3C-SiC, titanium in an interstitial position, +4 charge state, excluding phonon scattering by free carriers | r2SCAN + T-matrix and Boltzmann transport (remark: this method missed its lab check on dopants that give free carriers; the defect's scattering is probably a little low; may not be converged in the phonon mesh) | lattice thermal conductivity at 300 K for a defect concentration of 1 × 10¹⁷ cm⁻³: 503 W m-1 K-1 | κ_lat(300 K) at a defect concentration of 1×10¹⁸ cm⁻³: 490 W m-1 K-1 | κ_ph (T = 300 K, n_def = 1 × 10¹⁹ cm⁻³): 405 W m-1 K-1 | phonon thermal conductivity at 300 K and a defect density of 1 × 10²⁰ cm⁻³: 226 W m-1 K-1 | k_L (300 K, defect conc. 1e21 cm⁻³): 94.8 W m-1 K-1